Formula & Space group & Case & Functional & Remark & Electron effective mass m* [m_0] \\
\hline
InGaAl2Sb4 & P1 & P1 order with 58% unlike pairs & GGA-PBEsol & doubtful: the gap is so narrow that the bands may be inverted & 0.02 \\